First-principles data

SCAN+rVV10 gives VW₅N₆ (space group P6̄m2) a density of states within about 0.4 eV of the Fermi level of 0.475 states/eV per atom.
HSE06+D3(BJ) predicts that InSbTe₂S (space group Cm) has a volume of 28 Å³ per atom.
DFT-PBEsol predicts that CoNi₂Au₃Sn₆ (space group C2/m) has a bulk modulus of 116 GPa.
SCAN+rVV10 gives the TaIr₂ (010) surface (space group Cmmm) (6.0 Å thick film) (remark: doubtful: it includes the strain energy of another functional's geometry) a surface energy of 3.7 J/m².